{"compound": "ErNb4C5", "space_group": "P63/mmc", "method": "r2SCAN meta-GGA", "density [g/cm³]": 8.28, "energy relative to the most stable decomposition products [meV atom⁻¹]": 53, "N(EF) [per eV per atom]": 0.40}
{"compound": "CsSn2SbS4", "space_group": "R-3m", "method": "r2SCAN+rVV10", "density [g/cm³]": 4.81, "cohesive energy Ec [eV atom⁻¹]": 3.47}
{"compound": "LaTh2", "space_group": "R-3m", "method": "r2SCAN meta-GGA", "mean atomic volume [Å³ per atom]": 33.6}
{"compound": "Zr3Rh2IrBi3", "space_group": "P3m1", "method": "r2SCAN+rVV10", "electron effective mass [m_0]": 0.46}